| Crystal | Case | Method | Q_Bader(Au), q = +2 [e] | Q_Bader(Au), q = +1 [e] | Q_Bader(Au), q = 0 [e] | Q_Bader(Au), q = -1 [e] | Q_Bader(Au), q = -3 [e] |
|---|---|---|---|---|---|---|---|
| bromellite (BeO) | Au_Be | DFT-r2SCAN | 1.32 | 1.11 | 0.78 | 0.37 | -0.83 |